* Be2Zn2TeSe3 (space group Pm): HSE06 (remark: doubtful: it includes the strain energy of another functional's geometry) BeZnTe2–BeZnSe2 mixing energy (Pmc21 endmembers as reference) 35.34 meV per atom